First-principles data

Ni3Cu3Al2 (P-4m2) / PBEsol / E_form: -0.35 eV/atom